Calculated properties

When a surface Si atom (bonded to 3 N, and to N of the adsorbate; 0.2 Å below the adsorbate-free surface's top heavy atom; one of 3 alike) beside reacted Ti(NMe2)4 (split into C6H18N3Ti (on N and Si) and C2H6N (on Si)) on clean β-Si$_3$N$_4$(0001) surface (coverage = 0.67/nm2) is calculated with PBEsol ΔSCF on r2SCAN+rVV10 geometries (remark: its lab check passed, but had no case like this; the surface is metastable, as it has a lower form; other products may be lower), the binding energy E$_b$ of the silicon 2p3/2 level with respect to the vacuum level of the surface without adsorbates (calibrated to one measured line) is 106.96 eV and the ΔBE(Si 2p3/2) vs. the substrate peak is 0.23 eV.

When an O atom (bonded to 1 In, 1 Ga and 1 Zn; 2.75 Å from the defect) at interstitial H (charge +1; as a hydroxyl; nearest metals Zn at 2.4 Å, Zn at 2.4 Å, Zn at 2.7 Å, In at 2.8 Å and Ga at 2.9 Å) in low-density amorphous InGaZnO$_4$ (5.24 g/cm³) is calculated with LAK on r2SCAN geometries (remark: such values missed their lab check; a learned potential made the glass; includes a lasting rearrangement of the glass), the ¹⁷O quadrupolar coupling constant C_Q is 4.60 MHz.

We ran r2SCAN molecular dynamics on the recoil ejection of O from the surface of reconstructed (001) facet of bare monoclinic HfO$_2$ (O sitting 2.13 Å below the top atom, 4-fold coordinated to substrate Hf, one run after a 13.89 eV kick straight out along the normal, lateral cell area 1.06 nm², 0 K) and found that its potential energy change at 39.92 fs is 9.88 eV, its potential energy change at 50.64 fs is 10.90 eV, its potential energy change at 63.73 fs is 11.47 eV and its potential energy change at 79.03 fs is 11.52 eV.

When Si on Ge's site next to interstitial F in diamond-cubic Ge (Fd-3m) (at the measured lattice, charge +1, C1 symmetry, atom: the defect's Si, with 1 F and 3 Ge as neighbours) is calculated with DFT (r2SCAN), the on-site force constant along the stiffest axis (all other atoms fixed) is 20.4 eV/Å², the intermediate principal value of the onsite force-constant tensor Φ$_{ii}$ (all other atoms clamped) is 14.6 eV/Å² and the smallest eigenvalue of the on-site force-constant matrix with all other atoms held fixed is 14.3 eV/Å².